Simulation summary

r2SCAN gives iron on the silicon sublattice at the Si-core 90° Shockley partial dislocation in silicon carbide (F-43m) (Burgers vector 1/6⟨112⟩, line along ⟨110⟩, glide plane (111), core structure: glide set, with the double-period reconstruction, one defect per 12.3 Å of line) a nearest-neighbor distance of Fe at the dislocation core, charge state 0 of 1.91 angstrom, a Löwdin atomic charge of Fe at the dislocation core (defect charge state 0) of 1.15 e, a Hirshfeld magnetic moment of Fe at the dislocation core in charge state 0 of 3.20 Bohr magnetons, a distance from the dislocation core center to the most stable site, q = 0 of 0.8 angstrom and an excess Voronoi volume of its most stable site in the clean dislocation core, for charge state 0 of 11.7 %. PBEsol predicts that Fe_Al at the 60° 1/2⟨110⟩ dislocation in aluminum (Fm-3m) (Burgers vector 1/2⟨110⟩, line along ⟨110⟩, glide plane (111), one defect per 8.5 Å of line) has a distance between Fe and its closest neighboring atom at the core of 2.56 angstrom, a q_Löwdin(Fe) at the dislocation core of 0.44 e, a separation between the most favourable binding site and the centre of the dislocation core of 2.9 angstrom and an excess Voronoi cell volume at its preferred segregation site in the solute-free core of -2.3 %. r2SCAN predicts that Fe_Ge at the perfect screw dislocation in germanium (Fd-3m) (Burgers vector 1/2⟨110⟩, line along ⟨110⟩, core structure: glide set, reconstructed with a double period, one defect per 16.1 Å of line) has a d_NN(Fe), bulk, q = -1 of 2.41 angstrom, a Löwdin charge of Fe in the bulk, charge state -1 of 1.01 e and a Hirshfeld μ(Fe), bulk site, charge state -1 of 3.52 Bohr magnetons.